formula, space group, system, theory, result
tetragonal Cu2CrGeSe4, "I-42m, no. 121", (001) plane strained biaxially by +1.5%, PBEsol+DMFT, highest long-lived on-site d-electron moment in the paramagnetic (PM) phase 4.301 Bohr magnetons; largest unscreened (instantaneous) d-shell local moment 4.391 Bohr magnetons
orthorhombic CaRhFeAsP, "Imm2, no. 44", under +0.75% shear between [010] and [001], PBEsol+DMFT, highest long-lived on-site d-electron moment in the paramagnetic (PM) phase 0.352 Bohr magnetons; largest unscreened (instantaneous) d-shell local moment 1.772 Bohr magnetons; mass enhancement m*/m 1.288
Nb2GeSe2, R-3m, -, PBEsol+DMFT, highest long-lived on-site d-electron moment in the paramagnetic (PM) phase 0.092 Bohr magnetons; largest unscreened (instantaneous) d-shell local moment 1.730 Bohr magnetons; mass enhancement m*/m 1.116
ilmenite-type nickel titanium oxide, -, +2% axial strain in the [0001] direction, PBEsol+DMFT, highest long-lived on-site d-electron moment in the paramagnetic (PM) phase 1.860 Bohr magnetons; largest unscreened (instantaneous) d-shell local moment 1.901 Bohr magnetons